DFT results

Task: estimate the AM05 result for the point defect B_C (next to 5 Al) in rhombohedral Al₄Zr₂C₅ [R-3m, No. 166] (sublattice concentration 1/15) (remark: doubtful: it includes the strain energy of another functional's geometry).
Answer: ΔE_sub 2.1 eV

Q: What does PET-MAD-S 1.6 (machine-learned potential) give for the point defect Al_Si (6-fold site) in hexagonal ZrNi₆Si₄ [P-6m2, No. 187] (sublattice concentration 1/12)?
A: The ΔE_sub is 0.4 eV.

Q: What does SevenNet-l3i5 (machine-learned potential) give for In substituting for Al (next to 1 As and 3 Sb) in Al4PAsSb2 [P3m1] (1 in 36)?
A: The ΔE_sub is 0.5 eV.

Task: estimate the r2SCAN result for the point defect Sb_Si in orthorhombic Pd₅Si [Cmcm, No. 63] (sublattice concentration 1/6).
Answer: ΔE_sub 1.2 eV

Task: estimate the PBEsol result for the point defect Sn_Bi in a sheet of MgBi₂Te₄ (sublattice concentration 1/8) (remark: doubtful: it includes the strain energy of another functional's geometry).
Answer: ΔE_sub 0.2 eV

Q: What does r2SCAN give for the point defect Sr_Ca (3-fold site) in triclinic Ca₅Au₂ [P-1, No. 2] (sublattice concentration 1/20)?
A: The ΔE_sub is 0.1 eV.

Q: What does PBEsol give for Hg substituting for In in Nb3In [P4/mmm] (1 in 8)?
A: The ΔE_sub is 0.2 eV.

Q: What does PET-OMAD-S+D3(BJ) (machine-learned potential) give for the point defect As_Se (site 2 of 7) in trigonal Hf₂Zr₂SSe₇ [P3m1, No. 156] (sublattice concentration 1/28)?
A: The ΔE_sub is 1.9 eV.

Q: What does HSE06 give for the point defect Ga_Al (next to 3 P and 1 Si) in trigonal AlSiP [P3m1, No. 156] (sublattice concentration 1/18)?
A: The ΔE_sub is 0.3 eV.

Task: estimate the vdW-DF3-opt2 result for Cl substituting for Se (site 7 of 8) in HfZr2TiSe8 [P3m1] (1 in 32).
Answer: ΔE_sub -0.7 eV

Q: What does optPBE-vdW give for C substituting for Ge (site 1 of 3) in Ge3Si [Pmma] (1 in 24) (remark: doubtful: it includes the strain energy of another functional's geometry)?
A: The ΔE_sub is 2.1 eV.

Task: estimate the HSE06 result for the point defect Hf_Nb in L12 NbRu₃ (sublattice concentration 1/8).
Answer: ΔE_sub -0.1 eV

Q: What does LDA give for the point defect Ge_Ga in trigonal BiGaTeO₆ [P312, No. 149] (sublattice concentration 1/6) (remark: doubtful: it includes the strain energy of another functional's geometry)?
A: The ΔE_sub is 1.8 eV.

Q: What does PBEsol give for the point defect Zr_Sc in tetragonal Sc₂HfRh₉ [P4/mmm, No. 123] (sublattice concentration 1/8)?
A: The ΔE_sub is -0.4 eV.

Q: What does PBEsol give for the point defect Ir_Pt in hexagonal Mg₂Sc₃Pt₃ [P6₃/mcm, No. 193] (sublattice concentration 1/12)?
A: The ΔE_sub is 0.8 eV.

Task: estimate the r2SCAN result for Ge substituting for Ga (site 4 of 4) in Ga2S3 [Cm] (1 in 12).
Answer: ΔE_sub 2.4 eV

Task: estimate the PET-OMat-S (machine-learned potential) result for P substituting for C (next to 6 Ti) in ZrTi3C2 [P-3m1] (1 in 12).
Answer: ΔE_sub 0.1 eV

Task: estimate the SevenNet-l3i5 (machine-learned potential) result for the point defect Ta_Ti in C15 TiCr₂ (sublattice concentration 1/8).
Answer: ΔE_sub 0.1 eV

Q: What does PBEsol give for Sc substituting for Mo in α-MoB2 [P6/mmm] (1 in 8)?
A: The ΔE_sub is -2.9 eV.

Task: estimate the r2SCAN result for the point defect S_Se in orthorhombic Sc₄As₃Se [Cmmm, No. 65] (sublattice concentration 1/4).
Answer: ΔE_sub -0.4 eV

Q: What does r2SCAN give for the point defect Sn_Pt in cubic VPt₃ [Pm-3m, No. 221] (sublattice concentration 1/24)?
A: The ΔE_sub is 0.2 eV.

Q: What does SOGGA give for the point defect Sb_Al (site 1 of 2) in rhombohedral Al₄C₃ (sublattice concentration 1/28)?
A: The ΔE_sub is 4.7 eV.

Q: What does AM05 give for the point defect Sn_Hf in trigonal HfTaN₂ [P-3m1, No. 164] (sublattice concentration 1/9) (remark: doubtful: it includes the strain energy of another functional's geometry)?
A: The ΔE_sub is 4.3 eV.

Q: What does PBEsol give for Y substituting for Sr in SrSc2TiO6 [Pmn21] (1 in 4)?
A: The ΔE_sub is -0.4 eV.